First-principles data

Formula, Case, Functional, Remark, Result
a-InGaZnO (In:Ga:Zn = 3:2:1), "O atom (bonded to 3 In and 1 Zn; to 3 In without the defect; 2.27 Å from the defect) at interstitial H (charge -1; as a hydroxyl; nearest metals Zn at 2.4 Å, Zn at 2.6 Å, Ga at 2.7 Å, In at 2.7 Å and In at 3.0 Å)", r2SCAN, "such values missed their lab check; a learned potential made the glass; metals trap two of the electrons, and in HSE06 such forms are almost never as stable as charge +1; includes a lasting rearrangement of the glass; the sign means little, as η is near 1", C_Q(¹⁷O) -2.11 MHz; EFG tensor asymmetry 0.96
a-InGaZnO (In:Ga:Zn = 10:1:1), "O atom (neighbours Zn at 2.05 Å (which has 4 O), In at 2.21 Å (5 O), In at 2.22 Å (5 O), In at 2.27 Å (5 O); 1.64 Å from the defect) at an O vacancy (charge +2; the missing O was bonded to 2 In and 1 Zn; nearest metals Zn at 1.9 Å, In at 2.2 Å, In at 2.3 Å, In at 3.2 Å and In at 3.5 Å)", r2SCAN, such values missed their lab check; a learned potential made the glass, C_Q(¹⁷O) -2.07 MHz; EFG tensor asymmetry 0.58
amorphous oxide of In and Ga in the atomic ratio 1:5, "O atom (bonded to 3 Ga; 2.83 Å from the defect) at interstitial H (charge -1; as H on metal; nearest metals Ga at 1.5 Å, In at 2.3 Å, Ga at 2.3 Å, Ga at 3.5 Å and Ga at 3.5 Å)", r2SCAN, such values missed their lab check; a learned potential made the glass; usually not the lowest form at this charge; includes a lasting rearrangement of the glass, C_Q(¹⁷O) 5.08 MHz; EFG tensor asymmetry 0.48
amorphous In-Zn oxide (In:Zn = 1:1), "O atom (bonded to 1 In and 3 Zn; 3.24 Å from the defect) at an O vacancy (charge 0; the missing O was bonded to 1 In and 3 Zn; nearest metals In at 1.9 Å, Zn at 2.0 Å, Zn at 2.3 Å, Zn at 2.4 Å and In at 2.9 Å)", LAK on r2SCAN geometries, such values missed their lab check; a learned potential made the glass; it may ionize in a larger cell, C_Q(¹⁷O) 2.27 MHz
amorphous oxide of In and Ga in the atomic ratio 2:1, "O atom (bonded to 3 In and 1 Ga; 3.63 Å from the defect) at an O vacancy holding two H (charge 0; as two H on metals; the missing O was bonded to 1 In and 2 Ga; nearest metals Ga at 1.9 Å, Ga at 2.0 Å, In at 2.5 Å, In at 3.1 Å and In at 3.3 Å)", r2SCAN, such values missed their lab check; a learned potential made the glass, C_Q(¹⁷O) 1.99 MHz; EFG tensor asymmetry 0.87
amorphous oxide of Ga and Zn in the atomic ratio 1:2, "O atom (bonded to 2 Ga and 1 Zn; 2.75 Å from the defect) at an O vacancy holding two H (charge 0; as two H on metals; the missing O was bonded to 4 Zn; nearest metals Zn at 1.6 Å, Zn at 1.8 Å, Zn at 2.3 Å, Zn at 2.6 Å and Zn at 3.4 Å)", r2SCAN, "such values missed their lab check; a learned potential made the glass; the sign means little, as η is near 1", C_Q(¹⁷O) 5.07 MHz; EFG tensor asymmetry 0.92
amorphous oxide of In and Ga in the atomic ratio 1:2, "O atom (bonded to 3 Ga at 1.87 to 2.15 Å), quenched sample no. 7, free of defects", HSE06 on r2SCAN geometries, such values missed their lab check; a learned potential made the glass, C_Q(¹⁷O) 4.55 MHz
amorphous In-Ga-Zn oxide (In:Ga:Zn = 1:3:2), "O atom (bonded to 1 In, 1 Ga and 1 Zn; to 1 In, 1 Ga and 2 Zn without the defect; 2.56 Å from the defect) at an O vacancy with one H 2.5 Å away (charge -1; as H on metal; the missing O was bonded to 2 In, 1 Ga and 1 Zn; the metals nearest to the vacant site are In at 1.8 Å, In at 1.9 Å, Ga at 2.3 Å, Zn at 2.5 Å and Zn at 3.7 Å)", HSE06 on r2SCAN geometries, "such values missed their lab check; a learned potential made the glass; metals trap two of the electrons, and in HSE06 such forms are almost never as stable as charge +1", C_Q(¹⁷O) 3.79 MHz
amorphous oxide of Ga and Zn in the atomic ratio 5:1, "O atom (bonded to 2 Ga and 1 Zn; 2.37 Å from the defect) at an O vacancy (charge +2; the missing O was bonded to 3 Ga; nearest metals Ga at 1.8 Å, Ga at 2.4 Å, Ga at 2.6 Å, Ga at 2.9 Å and Ga at 3.3 Å)", r2SCAN, such values missed their lab check; a learned potential made the glass; includes a lasting rearrangement of the glass, C_Q(¹⁷O) 5.94 MHz; EFG tensor asymmetry 0.77
amorphous Ga-Zn oxide (Ga:Zn = 1:1), "O atom (bonded to 3 Ga and 1 Zn; to 2 Ga and 1 Zn without the defect; 3.58 Å from the defect) at an O vacancy (charge +2; the missing O was bonded to 2 Ga and 2 Zn; nearest metals Ga at 1.9 Å, Zn at 2.2 Å, Zn at 2.3 Å, Ga at 3.3 Å and Zn at 3.6 Å)", r2SCAN, such values missed their lab check; a learned potential made the glass; includes a lasting rearrangement of the glass, C_Q(¹⁷O) -0.96 MHz; EFG tensor asymmetry 0.80
"InGaZnO4 (amorphous, quench rate = 3 K/ps)", "O atom (bonded to 1 In, 1 Ga and 1 Zn; to 1 In, 1 Ga and 2 Zn without the defect; 2.85 Å from the defect) at an O vacancy with one H 3.7 Å away (charge -1; as H on metal; the missing O was bonded to 1 In, 1 Ga and 2 Zn; the metals nearest to the vacant site are Ga at 1.2 Å, Ga at 1.7 Å, Ga at 2.8 Å, Zn at 3.0 Å and In at 3.3 Å)", r2SCAN, "such values missed their lab check; a learned potential made the glass; it may ionize in a larger cell; metals trap two of the electrons, and in HSE06 such forms are almost never as stable as charge +1", C_Q(¹⁷O) 3.88 MHz; EFG tensor asymmetry 0.66
amorphous oxide of In and Zn in the atomic ratio 1:2, "O atom (bonded to 1 In and 3 Zn; 3.18 Å from the defect) at interstitial H (charge -1; as H on metal; nearest metals In at 1.9 Å, In at 2.0 Å, Zn at 2.8 Å, In at 2.9 Å and Zn at 3.1 Å)", LAK on r2SCAN geometries, such values missed their lab check; a learned potential made the glass; usually not the lowest form at this charge, C_Q(¹⁷O) 1.69 MHz